We ran LDA, by the generalised Bloch theorem on MnIr4Ga in P-3m1 and found that its spin-spiral modulation wavelength with generalized Bloch boundary conditions is 4 Å.
We ran HSE on cubic Ag$_{4}$(SeO$_{3}$)Se in P2$_{1}$3, no. 198 (without spin polarization) and found that its average volume per atom is 18.4 A^3/atom.